Within r2SCAN+rVV10//rev-vdW-DF2, cyclo[CH(SiCl)CHCHCHCH] in the adsorbed state on the silicon-terminated (10-11) facet of the hexagonal polymorph of MoSi2 (remark: the same calculation in rev-vdW-DF2 missed its lab check) is found to have a formation energy relative to HCl(g), SiH4(g), CH4(g) and H2(g) of 3.88 eV. Within r2SCAN-D4//ωB97X-D3(BJ), electron-impact production of Cl⁺ from gaseous TaCl with neutral Ta and 2 free electrons in the final state (remark: not checked against measurements; a ground state's spin is unsure; an atom's spin-orbit lowering may be too small) is found to have a thermodynamic threshold energy at 0 K of 17.47 eV. an unsupported (-101) nanosheet comprising 7 cationic layers of m-Hf0.5Zr0.5O2 (P21/c) (Hf/Zr/Hf/Zr plane sequence, bare faces) was studied in HSE06 on r2SCAN+rVV10 geometries (remark: this method missed its lab check; the k-mesh can miss a band edge), where its E_vac − E_VBM(bulk) averaged over both surfaces equals 7.37 eV. Within LDA, O-doped wurtzite Al0.75Sc0.25N with O on 12.5% of anion sites and charge-compensating vacancies on 4.17% of cation sites (zero stress, one Al34Sc12N42O6 special quasirandom structure (SQS)) is found to have a static dielectric constant perpendicular to c at fixed strain of 9.06 and a static relative permittivity ε_r along c at constant strain of 12.17. The Hf_C defect in diamond (carbon) (best-case growth conditions for incorporation, μ_Hf = -2.28 eV and μ_C = 0.12 eV with the elemental standard states as zero) was studied in r2SCAN with HSE06 band edges (remark: not converged with the cell's size; an unsure finite-size correction; not checked against measurements), where its formation energy at the VBM for charge state +2 equals 15.15 eV. the molecular N2 interstitial defect in amorphous GaZnO (Ga/Zn = 1/5) (at a void-edge site hosting molecular N2 at q = 0, one N coordinated to Zn at 2.44 Å, the other not metal-coordinated, E_F = E_C, N2 gas reference) was studied in HSE06 (remark: a learned potential made the glass; not checked against measurements; without dispersion; one site in one model), where its charged-state formation energy (q = 0) equals 1.12 eV. Within r2SCAN-D4//ωB97X-D3(BJ), the gas-phase ion-pair formation e⁻ + WF4Cl2 → WF4Cl⁺ + Cl⁻ + e⁻ (remark: not checked against measurements) is found to have a thermodynamic threshold energy at 0 K of 8.28 eV. A15 Mo3Pt (Pm-3n, no. 223) (structure optimized with r2SCAN) was studied in PBEsol (remark: the lattice has imaginary phonons at 295 K in one or more functionals), where its ρ₀ × λ, isotropic constant electron mean free path equals 9.17 ×10⁻¹⁶ Ω m². HfCl4 adsorbed on a full inhibitor layer of butanethiol (bound by BuSH + OH* → C4H9S* + H2O; 5.7 per nm²) on Co native oxide surface model: wurtzite CoO(0001), 5.7 OH/nm², all bridging (in-plane cell area 1.40 nm²) was studied in transition-state theory on optB88-vdW//r2SCAN+rVV10 (remark: not checked against measurements; this method nearly closes the oxide's gap; with estimated vibrations), where its decadic logarithm of the molecular desorption rate constant in s⁻¹ at 150 °C equals 12.7. Within ωB97M-V//ωB97X-D3(BJ), gaseous OsCp⁻ (triplet, anion of: (cyclopentadienyl)osmium) (remark: the singlet is spin-contaminated, so the true gap is probably about twice this; a ground state's spin is unsure) is found to have an E(singlet) − E(triplet) of 0.15 eV. the aqueous cleavage of the Ge-H bond of GeH(GeH3)2-H (a cluster model of germanium) by HO2⁻ (keeping its O-O bond) (explicit solvation by 3 extra waters, 1 molar etchant, direct channel, not via an adduct) was studied in ωB97M-V/C-PCM//B3LYP-D4 (remark: this method missed its lab check; the change with temperature is unreliable; ωB97M-V's barriers for Ge and SiGe are far above those from measured etch rates), where its log₁₀(k_TST/s⁻¹) per bond (80 °C, [etchant] = 1 M) equals -7.1. the gas-phase dissociative ionization e⁻ + AsH2(tBu) → AsH(tBu) + H⁺ + 2 e⁻ was studied in ωB97M-V//ωB97X-D3(BJ) (remark: not checked against measurements), where its thermodynamic threshold energy at 0 K equals 16.55 eV. The reaction HfCp(NMe2)3 → C11H22HfN3* + H* (by C-H scission; HfCp(NMe2)3 = (cyclopentadienyl)tris(dimethylamido)hafnium) at a full inhibitor layer of aniline (bound by aniline → C6H6N* + ½ H2; 2.0 per nm²) on bare W(110) (1.48 nm² cell) was studied in r2SCAN+rVV10 (remark: not checked against measurements), where its transition-state level, with the zero of energy at the separated reactants equals -0.49 eV, its transition-state destabilization by the inhibitor (positive if raised), inhibited minus uninhibited surface at their respective best sites equals 2.72 eV and its reaction energy to the adsorbed products, relative to the separated reactants equals -1.23 eV. gaseous In(NEtMe)2 (name: bis(ethylmethylamido)indium) was studied in ωB97M-V//ωB97X-D3(BJ), where its anion energy change on optimisation from the neutral molecule's geometry equals -0.48 eV. Within r2SCAN+rVV10, an unsupported (001) nanosheet comprising 6 cationic layers of m-HfO2 (P21/c) (26 Å² surface cell, 1 HCl added to each of the top and bottom faces) (remark: not checked against measurements; sensitive to the arrangement of H; the k-mesh can miss a band edge) is found to have an electron affinity E_vac − E_C (bulk E_C, avg. of both faces) of 3.35 eV. Within BEEF-vdW on rescaled rev-vdW-DF2 geometries, Zn substituting for one Co atom at a depth of 3.0 Å in Co/Si-terminated CoSi(100) (remark: the same calculation in rev-vdW-DF2 missed its lab check on pure metals) is found to have a segregation energy relative to the equivalent site 4.3 Å below the surface (negative if this site is favored) of -0.28 eV. Within transition-state theory on rev-vdW-DF2//r2SCAN+rVV10, the reaction HfCpCl3 → Hf(C5H5)Cl2* + Cl* (HfCpCl3 = trichloro(cyclopentadienyl)hafnium) at a full inhibitor layer of aniline (bound by aniline → C6H6N* + ½ H2; 1.9 per nm²) on clean ruthenium (0001) surface (supercell area 1.57 nm², p_gas = 10 Pa) (remark: not checked against measurements; an unconfirmed saddle; the inhibitors move aside, over an unknown barrier; the product can fall back, so it assumes a further step that takes 1 s; with estimated vibrations) is found to have a log10 of the net rate per site in s⁻¹ at 150 °C, for this reaction in the absence of competing ones of -13.6, a log10 of the net rate per site in s⁻¹ at 250 °C, for this reaction in the absence of competing ones of -10.9 and a log10 of the net rate per site in s⁻¹ at 350 °C, for this reaction in the absence of competing ones of -9.0. H2O adsorbed on hydroxylated anatase TiO2(001), with 4.7 terminal OH per nm² (coverage 0.78 per nm², intact) was studied in RPBE-D3//r2SCAN+rVV10 (remark: not checked against measurements; the real surface's reconstruction is left out), where its adsorption energy E_ads (negative = exothermic) equals -0.61 eV. the isolated neutral Ne–Br diatomic system (lowest electronic state found, head-on collision, vs. center-of-mass energy) was studied in scalar-relativistic LDA (remark: not checked against measurements), where its minimum internuclear distance at a collision energy of 1 eV equals 1.973 Å, its minimum internuclear distance at a collision energy of 3 eV equals 1.729 Å, its minimum internuclear distance at a collision energy of 10 eV equals 1.423 Å, its minimum internuclear distance at a collision energy of 30 eV equals 1.136 Å, its minimum internuclear distance at a collision energy of 100 eV equals 0.875 Å and its minimum internuclear distance at a collision energy of 300 eV equals 0.664 Å. the gas-phase dissociative electron attachment e⁻ + PbOF2 → PbF2⁻ + O was studied in PBE0-D3(BJ)//ωB97X-D3(BJ) (remark: not checked against measurements), where its thermodynamic threshold energy at 0 K equals -0.84 eV. The screw-oriented perfect dislocation in gallium(III) antimonide (F-43m, no. 216) (Burgers vector 1/2⟨110⟩, line along ⟨110⟩, core structure: glide set, reconstructed with a double period, dipole array with cores 21 Å apart) was studied in dielectric-dependent r2SCAN hybrid on r2SCAN geometries (remark: not checked against measurements), where its total dislocation energy per unit length, core plus elastic equals 0.664 eV/Å. Within optB88-vdW//rev-vdW-DF2, N2H4 adsorbed on Mo(110) precovered with 7.1 F per nm² (1.12 nm² cell) (remark: the same calculation in rev-vdW-DF2 missed its lab check on clean surfaces; the layer rearranges into a higher form than its reference, and a lower one may exist) is found to have an E_ads (negative if bound) of -1.82 eV and an E_ads − E_ads(clean surface), positive if weaker of -0.11 eV. A surface O atom (bonded to Zn and Ga, and to Zr of the adsorbate; 0.6 Å below the adsorbate-free surface's top heavy atom) beside reacted Zr(NMe2)4 (turned into C8H25N4Zr (with H from the slab, on Ga and O)) on amorphous InGaZnO4 with 6.9 OH per nm² (coverage 0.86 per nm²) was studied in r2SCAN+rVV10 (remark: one small patch, and a learned potential made the glass; the surface is metastable, as it has a lower form; other products may be lower), where its oxygen–zinc bond length equals 1.88 Å, its oxygen–gallium bond length equals 1.94 Å and its O–Zr bond length to the adsorbate equals 2.08 Å. The Gd_Si defect in low quartz (silicon(IV) oxide) was studied in DD-RSH-CAM (remark: the carriers may be the host's own; a charge may not be stable; the host's gap may be too wide; this method missed its lab check; 4f levels left out), where its trap level E_t − E_v (+3/+1) equals 2.52 eV and its trap depth E_c − E_t (+3/+1) equals 8.40 eV. Within detailed balance with unit sticking on optB88-vdW//rev-vdW-DF2, Al(EtCp)Cl2 adsorbed on Al/Co-terminated CoAl(110) (remark: the same calculation in rev-vdW-DF2 missed its lab check on binding energies) is found to have a log10(k_des/s⁻¹) at 200 °C of -13.2, a log10(k_des/s⁻¹) at 300 °C of -7.6 and a log10(k_des/s⁻¹) at 400 °C of -3.6. Within r2SCAN, the (110) surface of In (I4/mmm) (body-centred tetragonal structure, 16.0 Å slab, relaxed in the 1×1 cell, cut between atomic planes 2.28 Å apart) (remark: in r2SCAN the structure is unstable, or nearly so, even before it's strained) is found to have an E_vac − E_F of 4.03 eV. Experiment gives In (I4/mmm) a work function of 4.1 eV. The edge dislocation with Burgers vector 1/2⟨110⟩ in aluminium (Fm-3m, no. 225) (b ∥ ⟨110⟩ with b = 1/2⟨110⟩, ξ ∥ ⟨112⟩, (111) glide plane, periodic array of dipoles with cores spaced 25 Å) was studied in PBEsol (remark: not checked against measurements), where its total dislocation energy per unit length, core plus elastic equals 0.433 eV/Å and its excess volume per unit length, ΔV/L equals 3.5 Å³/Å. the gas-phase dissociative ionization e⁻ + SiClI → SiI⁺ + Cl + 2 e⁻ was studied in CCSD(T)//ωB97X-D3(BJ) (remark: not checked against measurements), where its thermodynamic threshold energy at 0 K equals 11.42 eV. the reaction CH3CH* → CH2CH* + H* on Si-terminated MnP-type RhSi(011) (axes b < a < c) was studied in rev-vdW-DF2, where its C-H bond length in the transition state (breaking bond) equals 1.59 Å, its rigid-slab imaginary frequency at the first-order saddle point, given as a positive number equals 780 cm-1, its q_Bader(ads) at the TS equals -0.69 e and its ZPE(TS) − ZPE(reactant state) equals -0.16 eV. Within r2SCAN + spin-orbit coupling, CaIrSn2 (Cmcm) (r2SCAN structure, axes a < c < b) is found to have a resistivity–mean free path product for transport along a, constant-λ approximation of 15.5 ×10⁻¹⁶ Ω m², a b-axis ρ₀λ figure of merit in the constant-mean-free-path approximation of 29.7 ×10⁻¹⁶ Ω m², a (ρ₀λ)_c, constant mean free path of 22.4 ×10⁻¹⁶ Ω m² and a constant-mean-free-path ρλ (harmonic mean over the three principal axes) of 21.0 ×10⁻¹⁶ Ω m². Within r2SCAN-D4//ωB97X-D3(BJ), the gas-phase dissociative ionization e⁻ + SnH3(SH) → SnH2(SH) + H⁺ + 2 e⁻ (remark: not checked against measurements) is found to have a thermodynamic threshold energy at 0 K of 16.56 eV. Within LDA, tetragonal (P42/nmc) HfO2 with uncompensated O vacancies on 3.12% of the O sites (lattice-matched to the (001) plane of the polar phase at 0% biaxial strain, in its own lowest-energy orientation, Hf32O62 supercell) (remark: not checked against measurements) is found to have a calculated band gap (counting any defect levels) of 1.19 eV.